DFT results

| Formula | Symmetry | System | Functional | Result |
|---|---|---|---|---|
| AgIn3Sb3 | I4mm | at 6 GPa | PBEsol | electronic DOS in a window of about ±0.2 eV centered on the Fermi energy 0.490 states/eV per atom |
| intermetallic Ti₂Ag₃ | No. 63 | - | r2SCAN | electronic DOS in a window of about ±0.2 eV centered on the Fermi energy 0.513 states/eV per atom; spin polarization P close to the Fermi level -2.83 %; maximum spin magnetic moment on a single atom 1.001 μ_B |
| barium bismuth iodide Ba₂BiI | No. 123 | - | PBEsol | electronic DOS in a window of about ±0.2 eV centered on the Fermi energy 0.213 states/eV per atom; average electron speed at the Fermi level 3.373 10⁵ m/s; G_Hill 13.38 GPa; polycrystalline Young's modulus (Hill) 34.28 GPa; c11 39.19 GPa; c12 27.48 GPa |
| intermetallic Ti₂WAl₂ | No. 12 | biaxial ε∥ = +1.2%, (001) plane | HSE06 | electronic DOS in a window of about ±0.2 eV centered on the Fermi energy 0.370 states/eV per atom; strain energy per atom 4.388 meV per atom; mean in-plane stress (negative in compression) 3.644 GPa |